DFT results

Crystal & Symmetry & Case & Method & Remark & Surface formation energy [J/m^2] \\
\hline
RuNi2Ga3 & P4/mmm & (101) surface, 8.4 Å film & BEEF-vdW & doubtful: it includes the strain energy of another functional's geometry & 1.76 \\
AgF$_{2}$(101) & I4/mcm, no. 140 & 8.6 Å film & r2SCAN+SOC & - & 0.47 \\
Mo$_{11}$Ti(010) & Cmmm, no. 65 & 6.6 Å film & EAM (force field) & - & 2.19 \\
CrMo$_{3}$(110) & P4/mmm, no. 123 & 6.5 Å film & DFT-r2SCAN & - & 3.09 \\